Computed values

* the gas-phase reaction SnMe3(NiPr2) → SnMe3 + NiPr2: PBE0-D3(BJ) d(Sn-N) to the leaving ligand in the reactant 2.041 angstrom, total bond order to the leaving ligand (Wiberg-Mayer analysis) 0.80, relaxed force constant of the breaking bond 257 N/m, Bader fragment charge of the leaving ligand before dissociation -0.56 e, unrelaxed electronic dissociation energy 276 kJ/mol
* methylated amorphous SiO2 (a model of SiOCH), with 2.8 Si-CH3 and 1.4 OH per nm², reaction O-H* + Ru(dmbd)(CO)3 → O-Ru(CO)3(dmbd·H)* (Ru(dmbd)(CO)3 = tricarbonyl(2,3-dimethylbutadiene)ruthenium) at a full inhibitor layer of (dimethylamino)trimethylsilane (bound by SiMe3(NMe2) + H* → SiC3H9* + C2H7N; 0.7 per nm²), 1.45 nm² cell: rev-vdW-DF2//r2SCAN+rVV10 (remark: not checked against measurements; one patch of a glass that a learned potential made; the slab may have a lower form) E(adsorbed products) − E(separated reactants) 0.29 eV
* orthorhombic Pca2_1 Hf0.5Zr0.5O2 doped with Si on 3.12% of the cation sites, with uncompensated vacancies on 1.56% of the O sites, cell relaxed to zero stress, single Zr16Hf15SiO63 SQS, lowest-energy polarization inversion path found with no imposed uniformity, 32 f.u.: r2SCAN+rVV10 (remark: the saddle is unconfirmed) V_TS per cation 33.75 Å³, calculated band gap (at the transition state) 2.53 eV
* zinc-blende aluminum antimonide, antimony monovacancy (V_Sb), charge state +3: r2SCAN (remark: a lower structure may have been missed; this charge state may not be the stable one) vacancy–Al distance (4 nearest Al atoms) 3.29 angstrom
* monoclinic hafnium oxide, hydrogen-scandium pair (H_i–Sc_Hf), spin magnetic moments of 1 and 0 μB in charge states -1 and -2, respectively: HSE06 + one-dimensional multiphonon theory (remark: one charge is never the lowest (negative U); the pair isn't bound at some charges; one vibration describes it poorly; from an extrapolated curve; such values missed their lab check badly, and real capture can be far faster) electron-capture cross section of the -1 charge state at room temperature, direct multiphonon process 4.5e-19 cm², electron-capture cross section of the -1 charge state at 150 K, direct multiphonon process 1.1e-21 cm², electron-capture cross section of the -1 charge state at 450 K, direct multiphonon process 8.7e-18 cm², direct multiphonon electron capture coefficient at room temperature for the defect in charge state -1 4.2e-12 cm³/s, E_σ for electron capture near 300 K, initial charge state q = -1 0.21 eV
* H-terminated Si(111) (one H per surface Si atom), band of the torsion of CH3 bonded to C (mixed with the Hf-N stretch of N bonded to two C and Hf; torsion of CH3 bonded to N; one mode per cell) at the reacting site after the step Si-H* + Hf(NEtMe)4 → Si-Hf(NEtMe)3* + HNEtMe, cell area 1.2 nm²: rev-vdW-DF2 (remark: not checked against measurements; the product may have lower forms) infrared band strength per cell for out-of-plane polarisation 0.0 km/mol
* the reaction BH2OH* → BHOH* + H* on W(110): rev-vdW-DF2 (remark: this method missed its lab check) forward barrier E_a,fwd, referenced to the adsorbed reactant 0.34 eV, apparent activation barrier, referenced to the gas-phase reactant -2.01 eV
* wurtzite ZnO with 2.08% of the anions replaced by S, Zn48O47S supercell, zero stress, monodomain: HSE06 (remark: not checked against measurements) piezoelectric constant e33 1.14 C/m², piezoelectric constant e31 -0.56 C/m², piezoelectric constant e15 -0.43 C/m², e31,f -1.10 C/m²
* hexagonal gallium nitride in P63mc, Mg_i at the ⟨c⟩ screw threading dislocation core, [0001] Burgers vector, [0001] line, energetically preferred core among those found, defect–defect distance along the line 10.4 Å: HSE06 on r2SCAN geometries (remark: the same calculation in r2SCAN missed its lab check in Si; the core shifts or is rebuilt, so it depends on the defects' spacing) segregation energy to the dislocation with E_F at VBM + 1.36 eV, sign chosen so that positive means attraction 2.15 eV, segregation energy to the dislocation with E_F at VBM + 3.07 eV, sign chosen so that positive means attraction 5.71 eV
* gas-phase reaction GaH2(NEtMe) → GaH(NEtMe) + H: a collision-limit estimate on PBE0-D3(BJ) (remark: not checked against measurements) log₁₀ of the upper-bound high-pressure-limit rate coefficient in s⁻¹ at 200 °C -19.8, log₁₀ of the upper-bound high-pressure-limit rate coefficient in s⁻¹ at 300 °C -13.4, log₁₀ of the upper-bound high-pressure-limit rate coefficient in s⁻¹ at 400 °C -9.0
* MoOI2 adsorbed on Mo(110): optB88-vdW//rev-vdW-DF2 (remark: the same calculation in rev-vdW-DF2 missed its lab check on binding energies; some starts fell apart, so it may be short-lived) Gibbs free energy change on adsorption (harmonic) at 200 °C and 10 Pa -4.58 eV, Gibbs free energy change on adsorption (harmonic) at 300 °C and 10 Pa -4.27 eV, Gibbs free energy change on adsorption (harmonic) at 400 °C and 10 Pa -3.97 eV
* third transition state in the aqueous cleavage of the Si-O bond of Si(OSiH3)2(CH3)-OSiH3 (a cluster model of a low-k organosilicate) by water, 3 further explicit waters, in pure water, associative path; at this point: Si-O breaks and 3 H transfers: B3LYP-D4/C-PCM Si-O bond distance (bond to the leaving group) 1.842 angstrom, magnitude of the imaginary vibrational frequency 593 1/cm